Simulation summary

When BaSr4Ca(101) surface (P4/mmm) (13.3-Å-thick slab) is calculated with BEEF-vdW (remark: doubtful: it includes the strain energy of another functional's geometry), the surface energy γ is 0.4 J/m².
We ran SevenNet-0 (machine-learned potential) on Ca4YSe5(110) surface (I4/m) (13.0-Å-thick slab) and found that its surface energy γ is 0.4 J/m².
We ran optB88-vdW on RbGeF2Cl(010) surface (P21/m) (18.0-Å-thick slab) (remark: doubtful: it includes the strain energy of another functional's geometry) and found that its surface energy γ is 0.3 J/m².
When the (100) surface of CaRhBi2 (P4/nmm) (6.8 Å film) is calculated with r²SCAN, the surface energy γ is 0.7 J/m².
When CdSb2(0001) surface (P-3m1) (16.4-Å-thick slab) is calculated with PET-MAD-S 1.6 (machine-learned potential), the surface energy γ is 0.9 J/m².
When Fe2Co2Ni(11-20) surface (R3m) (3.7-Å-thick slab) is calculated with HSE06 (remark: doubtful: it includes the strain energy of another functional's geometry), the surface energy γ is 1.9 J/m².
We ran EAM (force field) on FeCoPt2(010) surface (Cm) (8.0-Å-thick slab) and found that its surface energy γ is 2.8 J/m².
We ran PET-OMat-S (machine-learned potential) on the (10-10) surface of NiSn3 (P63/m) (12.2 Å film) and found that its surface energy γ is 0.3 J/m².